isolated slab with 4 metal-atom layers built from bulk ferroelectric Pca21 HfO₂ in the (010) orientation, polar axis c, in-plane lattice relaxed, with areas as cut, bare | r2SCAN+rVV10 (remark: not checked against measurements) | polar displacement at the film center normalized to the bulk value (along the bulk polar direction) 112 % | in-plane cation–anion polar displacement magnitude δ∥ at the film center 0.322 Å | out-of-plane polar displacement of cations relative to anions at the film centre (magnitude) 0.000 Å